Calculated properties

Task: estimate the ωB97M-V/SMD//B3LYP-D4 with no outer waters result for aqueous [Sc(C4H5O6)(H2O)6]²⁺ (dodecahedral, singlet, ligand bound by 1 alcohol OH and 1 carboxyl O, protonated at alcohol O, carboxyl O and coordinated alcohol O; ligand, in any protonation state: L-tartrate).
Answer: intrinsic atomic orbital charge on Sc 1.45 e, intrinsic atomic orbital charge on the L-tartrate ligand -0.44 e, mean intrinsic atomic orbital charge per water ligand 0.17 e and intrinsic atomic orbital charge on the most positive H 0.439 e